monoclinic Ag4HgGe2Te7 (Cc) by r2SCAN → mean Te-site bond distance (CN = 4) 2.754 Å
monoclinic Cu3AsTe4 (Pm) by r2SCAN → mean Te-site bond distance (CN = 4) 2.596 Å